Computed values

| compound | space group | system | theory | remark | result |
|---|---|---|---|---|---|
| MoRh2Al | P4/mmm | - | HISS | - | density of states within about 0.4 eV of the Fermi level 0.228 states/eV per atom |
| HfNi4Au | F-43m | cobalt replacing nickel, 1 out of 16 | HSE06 | doubtful: the cells may be in different spin or electronic states, so their differences needn't come from the stated change | substitution energy -0.59 eV |
| Y4Ag3Zn | P4/mmm | (110) surface, 5.0 Å film | HSE06 | - | work function 3.30 eV |
| In4PSb3 | R3m | (11-20) facet, 4.5 Å thick layer | r2SCAN | - | ionization energy 5.15 eV |
| Li6AgPdGa4Al6 | P-62m | - | r2SCAN | - | density of states within about 0.4 eV of the Fermi level 0.272 states/eV per atom; energy of mixing from Li3PdGa2Al3 and Li3AgGa2Al3 in the P-62m structure 0.623 meV/atom |
| Al6P2As3Sb | Pmm2 | neutral arsenic-site vacancy (site 2 of 3), 24-atom simulation cell, with respect to the elemental phases | HSE06 | doubtful: it includes the strain energy of another functional's geometry | formation energy 4.37 eV |
| Sr3CaZn2 | P4mm | (1 1 0) facet, 8.1 Å thick layer | LDA | doubtful | density of states within about 0.2 eV of the Fermi level 0.837 states/eV per atom |
| RhPd3Te6 | R3 | - | PBEsol | - | lattice constant a 7.080 Å; lattice constant c 16.10 Å |
| ZrTa2 | Fd-3m | neutral Ta-on-Zr antisite, 24-atom cell | LDA | - | density of states within about 0.4 eV of the Fermi level 1.686 states/eV per atom |
| Ti2PtAl3 | Imma | neutral oxygen at an interstitial site, supercell size: 24 atoms | r2SCAN-L | - | density of states within about 0.4 eV of the Fermi level 0.645 states/eV per atom |
| Ga5P4Sb | I-4 | - | r2SCAN+D3(BJ) | doubtful | electron effective mass 0.30 electron masses |
| calcium titanate-type MgAl2O4 | - | gold replacing magnesium, 1 out of 10 | LDA | - | net spin moment of the cell 1 μB; largest spin moment on one atom 0.483 μB |